Formula & Symmetry & Case & Theory & Remark & Energy relative to the ordered C2/m structure [meV/atom] \\
\hline
YSc2In2N5 (yttrium scandium indium nitride) & P-1 & - & WC & doubtful: it includes the strain energy of another functional's geometry & 9.956 \\
Hf3ZrSe8 (hafnium zirconium selenide) & C2/m & P-3m1 order & LDA & doubtful: it includes the strain energy of another functional's geometry & 0.096 \\